Simulation summary

r²SCAN+rVV10 run on a-SiMgON (35.5 at.% Si, 5.3 at.% Mg, 24.9 at.% O and 34.3 at.% N) (remark: a learned potential made the glass) finished: dens. = 2.80 g/cc